Computed values

HfNbTa$_6$C$_4$ in Cm, No. 8
functional: PET-OMAD-S (machine-learned potential)
bulk modulus K: 211 GPa

VPdS2 in P-6m2
functional: PET-OMAD-S (machine-learned potential)
bulk modulus K: 120 GPa

Mg$_2$CoIrSn$_2$ in P$\bar{4}$m2, No. 115
functional: MACE-MPA-0 (machine-learned potential)
bulk modulus K: 74 GPa

ScPd$_2$AgGa$_2$ in P$\bar{3}$m1, No. 164
functional: MACE-MPA-0 (machine-learned potential)
bulk modulus K: 101 GPa

BaSrPdAg in F$\bar{4}$3m, No. 216
functional: PET-OMAD-S (machine-learned potential)
bulk modulus K: 35 GPa

ordered Ga$_{0.4}$Al$_{0.6}$P$_{0.2}$Sb$_{0.6}$As$_{0.2}$ in C2, No. 5
functional: MACE-MPA-0 (machine-learned potential)
bulk modulus K: 59 GPa

SrCuO$_6$I in P312, No. 149
functional: SevenNet-l3i5 (machine-learned potential)
bulk modulus K: 82 GPa

Pt$_6$AuCu$_5$ in Immm, No. 71
functional: DFT (PBEsol)
bulk modulus K: 226 GPa

Cs$_2$Hg$_3$Sn$_2$S$_8$ in P$\bar{1}$, No. 2
functional: HSE06 hybrid DFT
bulk modulus K: 9 GPa

Zr3AlSe in Cmcm
functional: r2SCAN meta-GGA
bulk modulus K: 110 GPa

KBiSeTe in R3m
functional: PET-OMAD-S (machine-learned potential)
bulk modulus K: 30 GPa

FrAgSnF6 in P312
functional: HSE06 hybrid DFT
bulk modulus K: 19 GPa

Ta3NbZn12 in P-6m2
functional: SevenNet-l3i5 (machine-learned potential)
bulk modulus K: 84 GPa

Hf$_2$IrSi$_2$ in Immm, No. 71
functional: PET-MAD-S 1.6 (machine-learned potential)
bulk modulus K: 157 GPa

ZrCo$_2$Ni$_4$ in I4/mmm, No. 139
functional: PET-OMat-S (machine-learned potential)
bulk modulus K: 178 GPa

Ga$_5$N$_2$As$_2$Sb in R3m, No. 160
functional: DFT (PBEsol)
bulk modulus K: 80 GPa

ordered Cd$_{0.25}$Hg$_{0.25}$Zn$_{0.5}$Te$_{0.5}$Se$_{0.5}$ in Pm, No. 6
functional: PET-MAD-S 1.6 (machine-learned potential)
bulk modulus K: 46 GPa

Ti$_5$MoRu$_4$ in P4/mmm, No. 123
functional: DFT (PBEsol)
bulk modulus K: 222 GPa

RuBiO4 in Cmcm
functional: SevenNet-0 (machine-learned potential)
bulk modulus K: 95 GPa

Sc$_4$Ni$_4$GaSi$_3$ in P2/m, No. 10
functional: DFT (PBEsol)
bulk modulus K: 145 GPa

Ru$_3$Cu$_2$Al$_5$ in P2/m, No. 10
functional: PET-OMat-S (machine-learned potential)
bulk modulus K: 162 GPa

Mg2Y3Ag in P4/mmm
functional: PET-MAD-S 1.6 (machine-learned potential)
bulk modulus K: 47 GPa

ordered CdSi$_{0.5}$Ge$_{0.5}$P$_2$ in I$\bar{4}$, No. 82
functional: SevenNet-0 (machine-learned potential)
bulk modulus K: 63 GPa

ordered In$_{0.2}$Ga$_{0.8}$P$_{0.2}$As$_{0.8}$ in R3m, No. 160
functional: PET-OMat-S+D3(BJ) (machine-learned potential)
bulk modulus K: 65 GPa

ordered Ba$_{0.5}$Sr$_{0.5}$Fe$_2$Se$_4$ in P4/m, No. 83
functional: SevenNet-0 (machine-learned potential)
remark: not the ground state
bulk modulus K: 17 GPa

ordered NiSi$_{0.875}$Ge$_{0.125}$ in R3, No. 146
functional: PET-OMat-S (machine-learned potential)
bulk modulus K: 172 GPa

Ir3S2Te4 in C2/m
functional: SevenNet-l3i5 (machine-learned potential)
bulk modulus K: 63 GPa

MgZr$_2$N$_3$ in Pnma, No. 62
functional: DFT (PBEsol)
bulk modulus K: 231 GPa

Mg$_3$PtPd in Cmcm, No. 63
functional: PET-MAD-S 1.6 (machine-learned potential)
bulk modulus K: 80 GPa

Ca4Ir2PdPtN4 in Fmmm
functional: PET-OMat-S (machine-learned potential)
bulk modulus K: 107 GPa

BeZn$_2$TeSe$_2$ in Cm, No. 8
functional: PET-OMAD-S+D3(BJ) (machine-learned potential)
bulk modulus K: 66 GPa

Rh$_4$Ni$_5$ in I4/mmm, No. 139
functional: DFT (PBEsol)
bulk modulus K: 247 GPa